Simulation summary

formula  case  theory  remark  result
bare wurtzite ZnO(10-10)  Ti atom (in C9H21O3Ti; bonded to 3 O, and to 2 O and Zn of the surface) of the adsorbed product of the step Ti(OiPr)4 → Ti(OiPr)3* + OiPr*, coverage 0.75 per nm²  r2SCAN+rVV10  the product may have lower forms  shortest bond length Ti-O 1.77 Å; longest bond length Ti-O 1.96 Å; shortest bond length Ti-O (to the surface) 1.96 Å; longest bond length Ti-O (to the surface) 2.02 Å; bond length Ti-Zn (to the surface) 2.62 Å; height above the adsorbate-free surface's top heavy atom 1.3 Å
hydroxylated (001) face of anatase-phase TiO2 bearing 4.7 terminal OH groups per square nanometer  surface Ti atom (bonded to 5 O, and to O of the adsorbate; 1.7 Å below the adsorbate-free surface's top heavy atom) beside intact adsorbed MoO2Cl2, coverage 0.78 per nm²  r2SCAN+rVV10  the real surface's full reconstruction is left out  shortest bond length Ti-O 1.88 Å; longest bond length Ti-O 2.01 Å; bond length Ti-O (to the adsorbate) 2.19 Å